Computed values

r²SCAN run on wurtzite Al₀.₇₅Sc₀.₂₅N containing 8.33 at.% gadolinium relative to total cations, unstressed single-domain crystal, disorder represented by a single Al₃₂Sc₁₂Gd₄N₄₈ quasirandom cell (remark: the same calculation in r2SCAN+rVV10 missed its lab check) finished: piezoelectric constant d33 = 16.6 pm/V, piezoelectric constant d31 = -6.4 pm/V, piezoelectric constant d15 = -3.3 pm/V, piezoelectric constant d33,f of a clamped film (along c) = 9.74 pm/V
HSE run on wurtzite GaN co-doped with Zn (25% of cation sites) and Hf (25% of cation sites), unstressed single-domain crystal, disorder represented by a single Ga₂₄Zn₁₂Hf₁₂N₄₈ quasirandom cell (remark: the same calculation in r2SCAN+rVV10 missed its lab check) finished: piezoelectric constant d33 = 20.6 pm/V, piezoelectric constant d31 = -7.1 pm/V, piezoelectric constant d15 = -3.1 pm/V, piezoelectric constant d33,f of a clamped film (along c) = 12.35 pm/V
r²SCAN run on wurtzite GaN co-doped with Mg (25% of cation sites) and Mo (8.33% of cation sites), unstressed single-domain crystal, disorder represented by a single Ga₃₂Mg₁₂Mo₄N₄₈ quasirandom cell (remark: the same calculation in r2SCAN+rVV10 missed its lab check; the gap is narrow, which makes responses unsure) finished: piezoelectric constant d33 = 4.9 pm/V, piezoelectric constant d31 = -2.0 pm/V, piezoelectric constant d15 = -3.0 pm/V, piezoelectric constant d33,f of a clamped film (along c) = 3.57 pm/V
GGA-PBEsol run on wurtzite GaN co-doped with Ca (8.33% of cation sites) and Ti (8.33% of cation sites), unstressed single-domain crystal, disorder represented by a single Ga₄₀Ca₄Ti₄N₄₈ quasirandom cell (remark: the same calculation in r2SCAN+rVV10 missed its lab check) finished: piezoelectric constant d33 = 5.5 pm/V, piezoelectric constant d31 = -2.2 pm/V, piezoelectric constant d15 = -3.8 pm/V, piezoelectric constant d33,f of a clamped film (along c) = 3.99 pm/V
LDA run on wurtzite AlN co-doped with Ca (4.17% of cation sites) and Ti (4.17% of cation sites), unstressed single-domain crystal, disorder represented by a single Al₄₄Ca₂Ti₂N₄₈ quasirandom cell (remark: the same calculation in r2SCAN+rVV10 missed its lab check) finished: piezoelectric constant d33 = 7.9 pm/V, piezoelectric constant d31 = -3.2 pm/V, piezoelectric constant d15 = -3.3 pm/V, piezoelectric constant d33,f of a clamped film (along c) = 5.53 pm/V
GGA-PBEsol run on polar orthorhombic Hf₀.₅Zr₀.₅O₂ (space group Pca2_1) with 12.5% of the cations replaced by La and 12.5% by Ta, unstressed, one Hf₁₂Zr₁₂La₄Ta₄O₆₄ special quasi-random structure, single-domain, long axis labelled 1, positive 3 along the polarization relative to the fluorite parent phase (remark: not checked against measurements; the polar phase is strongly distorted; uncertain, as one strain is very soft) finished: piezoelectric constant d33 = -8.4 pm/V, piezoelectric constant d31 = -11.7 pm/V, piezoelectric constant d32 = -2.6 pm/V, piezoelectric constant d15 = -13.4 pm/V, piezoelectric constant d24 = 24.3 pm/V
HSE run on polar orthorhombic ZrO₂ (space group Pca2_1) with 3.12% of the cations replaced by Ga and 3.12% by Ta, unstressed, one Zr₃₀GaTaO₆₄ special quasi-random structure, single-domain, long axis labelled 1, positive 3 along the polarization relative to the fluorite parent phase (remark: not checked against measurements) finished: piezoelectric constant d33 = -1.7 pm/V, piezoelectric constant d31 = -6.4 pm/V, piezoelectric constant d32 = -2.5 pm/V, piezoelectric constant d15 = -5.5 pm/V, piezoelectric constant d24 = 8.1 pm/V, piezoelectric constant d33,f of a clamped film (along c) = -3.94 pm/V
GGA-PBEsol run on polar orthorhombic (Pca21) ZrO₂ with Ni on 9.38% of the cation sites and compensating vacancies on 4.69% of the O sites, unstressed, one Zr₂₉Ni₃O₆₁ special quasi-random structure, single-domain, long axis labelled 1, positive 3 along the polarization relative to the fluorite parent phase (remark: not checked against measurements) finished: piezoelectric constant d33 = -0.9 pm/V, piezoelectric constant d31 = 8.7 pm/V, piezoelectric constant d32 = -4.8 pm/V, piezoelectric constant d15 = 6.6 pm/V, piezoelectric constant d24 = 23.6 pm/V, piezoelectric constant d33,f of a clamped film (along c) = -0.99 pm/V
r²SCAN+rVV10 run on wurtzite GaN in which Mg replaces 6.25% of the cations and 2.08% of the N sites are left vacant for charge compensation, unstressed single-domain crystal, disorder represented by a single Ga₄₅Mg₃N₄₇ quasirandom cell (remark: this method missed its lab check) finished: piezoelectric constant d33 = 3.3 pm/V, piezoelectric constant d31 = -1.7 pm/V, piezoelectric constant d15 = -3.7 pm/V, piezoelectric constant d33,f of a clamped film (along c) = 2.36 pm/V
LDA run on HfO₂ (polar orthorhombic, Pca2_1) with Y on 6.25% of cation sites and O-site vacancies of which 1.56% of O sites are compensating and 3.12% uncompensated, unstressed, one Hf₃₀Y₂O₆₁ special quasi-random structure, single-domain, long axis labelled 1, positive 3 along the polarization relative to the fluorite parent phase (remark: not checked against measurements; an electronic state is unsure) finished: piezoelectric constant d33 = -3.6 pm/V, piezoelectric constant d31 = -0.6 pm/V, piezoelectric constant d32 = -1.7 pm/V, piezoelectric constant d15 = -1.1 pm/V, piezoelectric constant d24 = 7.2 pm/V, piezoelectric constant d33,f of a clamped film (along c) = -4.40 pm/V
GGA-PBEsol run on wurtzite GaN co-doped with Zn (8.33% of cation sites) and Ge (8.33% of cation sites), unstressed single-domain crystal, disorder represented by a single Ga₄₀Zn₄Ge₄N₄₈ quasirandom cell (remark: the same calculation in r2SCAN+rVV10 missed its lab check) finished: piezoelectric constant d33 = 2.7 pm/V, piezoelectric constant d31 = -1.5 pm/V, piezoelectric constant d15 = -3.2 pm/V, piezoelectric constant d33,f of a clamped film (along c) = 1.96 pm/V
LDA run on wurtzite AlN co-doped with Zn (12.5% of cation sites) and Ti (12.5% of cation sites), unstressed single-domain crystal, disorder represented by a single Al₃₆Zn₆Ti₆N₄₈ quasirandom cell (remark: the same calculation in r2SCAN+rVV10 missed its lab check) finished: piezoelectric constant d33 = 10.2 pm/V, piezoelectric constant d31 = -4.0 pm/V, piezoelectric constant d15 = -3.0 pm/V, piezoelectric constant d33,f of a clamped film (along c) = 6.76 pm/V